{"formula": "Ru(C2H4)Cp(CO)2 adsorbed on Ru(10-15)", "xc": "r2SCAN+rVV10//rev-vdW-DF2", "remark": "the same calculation in rev-vdW-DF2 missed its lab check; some starts fell apart, so it may be short-lived", "formation energy ΔE_f with respect to solid ruthenium and gaseous CH4, H2O and H2 [eV]": 7.47}